{"compound": "BaZrS3", "space_group": "Cmc2_1", "method": "HSE06", "theoretical smallest direct band-gap energy Eg,dir [eV]": 0.76, "experiment": "BaZrS3 (perovskite, Pnma): band gap 1.73 eV (direct, UV-Vis and photoluminescence)"}
{"compound": "Li3ScBi2", "space_group": "Ibam", "method": "r2SCAN+rVV10", "formation enthalpy [eV atom⁻¹]": -0.64}
{"compound": "CsNa2AuS2", "space_group": "C2/c", "method": "HSE06", "theoretical smallest direct band-gap energy Eg,dir [eV]": 3.52, "density [g/cc]": 4.43, "energy relative to competing phases [meV per atom]": 23}
{"compound": "LiZn2BO4", "space_group": "Pc", "method": "r2SCAN", "density [g/cc]": 4.72, "energy relative to competing phases [meV per atom]": 21, "cohesive energy [eV atom⁻¹]": 4.84}
{"compound": "defect chalcopyrite HgGa2Te4", "space_group": "I-4", "method": "HSE06+D3", "theoretical smallest direct band-gap energy Eg,dir [eV]": 1.63, "density [g/cc]": 6.64, "energy relative to competing phases [meV per atom]": -21, "experiment": "density 6.42 g/cm³ (direct experimental density, not x-ray)"}
{"compound": "TiBN", "space_group": "Cmcm", "method": "r2SCAN", "density [g/cc]": 4.75, "cohesive energy [eV atom⁻¹]": 6.43, "density of states at the Fermi level [per eV per atom]": 0.23}
{"compound": "LiReO4", "space_group": "F-43m", "method": "r2SCAN+U", "formation enthalpy [eV atom⁻¹]": -2.08, "experiment": "LiReO4 (phase not stated): formation enthalpy -1.8317 eV/atom (298.15 K)"}
{"compound": "LuAlB2O6", "space_group": "C2/c", "method": "GW (G₀W₀@r2SCAN)", "theoretical E_gap [eV]": 9.28}